Crystal; Symmetry; Theory; Remark; Static relative permittivity
rhombohedral As₂BeRb₄; No. 166; r2SCAN meta-GGA; doubtful; 7.8
RbTaSI3Cl; P1; DFT (PBEsol); -; 9.2